First-principles data

Crystal & Case & Theory & Remark & Reaction energy ΔE for V_O (charge 0) + ½F$_{2}$ → filled site (charge +1) with E$_{F}$ at the conduction band minimum (negative if favourable) [eV] & Reaction energy ΔE for V_O (charge +2) + ½F$_{2}$ → filled site (charge +1) with E$_{F}$ at the conduction band minimum (negative if favourable) [eV] \\
\hline
amorphous InGaZnO$_{4}$ (quenching rate = 270 K/ps) with one O atom replaced by F & O site, defect-free cell: d(O–Ga) = 1.87 Å, d(O–Zn) = 2.03, 2.05 Å, d(O–In) = 2.26 Å & DFT-HSE06 & a learned potential made the glass; not checked against measurements; one site in one model; includes a lasting rearrangement of the glass & -4.45 & -3.96 \\